First-principles data

At the DFT (LDA) level, intermetallic VMoCu2Al2 (space group P4mm) shows a computed band gap of 0.00 eV.
According to HISS+SOC, La4SeS3Cl4 (space group Pm) has a computed band gap of 2.76 eV.
At the LDA+SOC level, intermetallic ScAu2Zn (space group P4/mmm) shows a density of states N(E) averaged over approximately EF ± 0.2 eV of 0.426 states/eV per atom.
According to MN12-SX, SrN6 (strontium nitride) (space group Fddd) has a computed lowest direct bandgap of 4.973 eV.
At the DFT-HSE06 level, CaPd2Sb (calcium palladium antimonide) (space group R-3m) shows a ΔHf of -0.92 eV per atom.
At the rev-vdW-DF2 level, Ti2ZnSn (space group I4/mmm) shows a V/N of 17.0 Å3/atom.
According to DFT (LDA), CdSe (cadmium selenide) (space group Fm-3m) has a computed band gap of 0.00 eV. Experimentally, CdSe (phase not stated) has a band gap of 1.74 eV (bulk, direct).
According to DFT (LDA), A15 V3Ga (space group Pm-3n) ([110]–[001] shear strain: +5.4%) has a density of states N(E) averaged over approximately EF ± 0.2 eV of 1.623 states/eV per atom, an E_strained − E_unstrained of 1.815 meV per atom and a shear stress of 1.188 GPa.